formula	space group	system	theory	remark	net spin moment [μ_B/atom]
Na2MnTeO6	R3, #146	alternating spin-up and spin-down (10-10) planes	DFT (PBEsol)	-	0.00
FePt4Pd	P4/mmm	spins 120° spiral	DFT (PBEsol)	doubtful	0.01
Ti2Fe2Ir4CoNi3Ga4	Fmm2	-	r2SCAN meta-GGA	-	0.45
BaTi2GaO6	Cm, #8	-	DFT (PBEsol)	-	0.07
CrPt6Au	P4/mmm	spins alternating (001) planes	DFT (PBEsol)	-	0.00
CrAu6In	P4/mmm, #123	FM	r2SCAN meta-GGA	-	0.55
CrHfCN	I-4m2, #119	-	HSE12s	-	0.72
La3Cr2N6	I4/mmm, #139	FM	r2SCAN meta-GGA	-	0.26
FePt2Zn	P4/mmm	+2.4% biaxial strain in the (001) plane, other dimensions held	DFT-LDA	-	0.85
FePtPd2	P3m1, #156	ferromagnetic alignment	MS-B86bl	-	0.96
CrTi5MoN7	R3m, #160	-	r2SCAN meta-GGA	-	0.17
β2-Na2UF6	-	-	DFT (PBEsol)	-	0.22